Computed values

Re_Mo point defect in suspended monolayer 2H-MoTe<sub>2</sub>; HSE06 (remark: a hybrid suits the metal reservoir poorly; not checked against measurements); neutral-state formation energy with hcp rhenium and body-centred cubic molybdenum as the reference phases: 1.36 eV
Cl_Se in free-standing monolayer InSe; rev-vdW-DF2 (remark: depends on the cell's size; a lower bound, as the guest's own compounds aren't counted; not checked against measurements); energy of formation when neutral, indium-rich, taking chlorine from Cl<sub>2</sub> gas: -0.86 eV; energy of formation when neutral, selenium-rich, taking chlorine from Cl<sub>2</sub> gas: 0.03 eV
Mo_Se point defect in suspended monolayer 2H-MoSe<sub>2</sub>; HSE06 (remark: not checked against measurements); formation energy when neutral (from bcc Mo and solid Se): 4.89 eV; neutral-state formation energy at the Mo-rich chemical potential limit: 3.74 eV; neutral-state formation energy at the Se-rich chemical potential limit: 7.20 eV
ruthenium atom replacing tungsten next to a missing sulfur atom in a free-standing 2H-WS<sub>2</sub> monolayer; HSE06 (remark: a hybrid suits the metal reservoir poorly; not checked against measurements); formation energy when neutral (from hcp Ru, bcc W and α-S): 4.12 eV
Ru_Se point defect in suspended monolayer 2H-WSe<sub>2</sub>; r2SCAN+rVV10 (remark: not checked against measurements); formation energy when neutral (from hcp Ru and solid Se): 4.59 eV
an adatom of Co on free-standing monolayer phosphorene; rev-vdW-DF2 (remark: the same atoms are lower as another defect; not checked against measurements); neutral formation energy referenced to hcp Co: 1.48 eV
C on Sb's site in free-standing monolayer antimonene (buckled honeycomb); rev-vdW-DF2 (remark: not checked against measurements); formation energy when neutral (from graphite and solid Sb): 3.37 eV; formation energy when neutral (with Sb from the monolayer itself and the rest from the elements): 3.57 eV
S-substitutional Bi in freestanding ML 1T-SnS<sub>2</sub>; HSE06 (remark: not checked against measurements); neutral defect formation energy (solid bismuth and α-sulfur references): 2.35 eV
C on B's site beside P on N's site in free-standing monolayer h-BN; rev-vdW-DF2 (remark: depends on the cell's size; not checked against measurements); formation energy when neutral (from graphite, black P, α-B and N2 gas): 7.33 eV
Re_W point defect in suspended monolayer 2H-WTe<sub>2</sub>; HSE06 (remark: a hybrid suits the metal reservoir poorly; a lower bound, as the guest's own compounds aren't counted; not checked against measurements); defect formation energy in the neutral charge state, W-rich limit, hcp Re reference: 0.83 eV; defect formation energy in the neutral charge state, Te-rich limit, hcp Re reference: 0.44 eV
P on S's site in free-standing monolayer SnS (puckered); r2SCAN+rVV10 (remark: not checked against measurements); formation energy when neutral (from black P and α-S): 1.95 eV
an adatom of Sb on free-standing monolayer 2H-MoS2; HSE06 (remark: not checked against measurements); ΔH<sub>f</sub> (neutral, Δμ_Sb = 0, bulk Sb reference): 2.46 eV
Sb_Ga in free-standing monolayer GaSe; HSE06 (remark: not checked against measurements); charge-neutral formation energy, solid Sb and solid Ga references: 2.54 eV
Ni on Hf's site in free-standing monolayer 1T-HfS2; HSE06 (remark: a hybrid suits the metal reservoir poorly; a lower bound, as the guest's own compounds aren't counted; not checked against measurements); E<sub>f</sub> (q = 0, Hf-rich, μ_Ni = μ(fcc Ni)): 5.76 eV; E<sub>f</sub> (q = 0, S-rich, μ_Ni = μ(fcc Ni)): 0.44 eV
N_S in free-standing monolayer GaS; r2SCAN+rVV10 (remark: not checked against measurements); charge-neutral formation energy with respect to N<sub>2</sub> gas and α-sulfur: 2.26 eV
Zr-substitutional W in freestanding ML 1T-ZrS<sub>2</sub>; HSE06 (remark: a lower bound, as the guest's own compounds aren't counted; not checked against measurements); formation energy of the neutral defect under Zr-rich conditions, with μ_W referenced to bcc W: 4.50 eV; formation energy of the neutral defect under S-rich conditions, with μ_W referenced to bcc W: -0.79 eV
Ti on an outer site of S in free-standing monolayer TiS3; rev-vdW-DF2 (remark: not checked against measurements); formation energy when neutral (from hcp Ti and α-S): -0.66 eV; neutral-state formation energy at the Ti-rich chemical potential limit: -2.05 eV; neutral-state formation energy at the S-rich chemical potential limit: 3.50 eV
Sn-substitutional In in freestanding ML 1T-SnSe<sub>2</sub>; HSE06 (remark: not checked against measurements); neutral defect formation energy (solid indium and α-tin references): 0.64 eV
Zn on Sn's site in free-standing monolayer SnO; rev-vdW-DF2 (remark: not checked against measurements); formation energy when neutral (from hcp Zn and α-Sn): 0.42 eV
Pt-substitutional Cu in freestanding ML 1T-PtSe<sub>2</sub>; rev-vdW-DF2 (remark: not checked against measurements); formation energy when neutral (from fcc Cu and fcc Pt): 1.77 eV
Hf-substitutional Mo in freestanding ML 1T-HfSe<sub>2</sub>; HSE06 (remark: depends on the cell's size; a lower bound, as the guest's own compounds aren't counted; not checked against measurements); formation energy of the neutral defect under Hf-rich conditions, with μ_Mo referenced to bcc Mo: 3.78 eV; formation energy of the neutral defect under Se-rich conditions, with μ_Mo referenced to bcc Mo: -0.87 eV
F on S's site in free-standing monolayer 1T-PtS2; rev-vdW-DF2 (remark: not checked against measurements); charge-neutral formation energy with respect to F<sub>2</sub> gas and α-sulfur: -0.66 eV
Se adatom on freestanding monolayer 1T-ZrSe<sub>2</sub>; rev-vdW-DF2 (remark: depends on the cell's size; not checked against measurements); ΔH<sub>f</sub> (neutral, Δμ_Se = 0, bulk Se reference): 0.64 eV; neutral-state formation energy at the Zr-rich chemical potential limit: 2.59 eV; neutral-state formation energy at the Se-rich chemical potential limit: 0.64 eV